DFT results

Task: estimate the WC result for Sn2Ca2SrBa (space group No. 31) (remark: doubtful: it includes the strain energy of another functional's geometry).
Answer: energy of mixing from BaCaSn and SrCaSn in the Pnma structure 2.592 meV/atom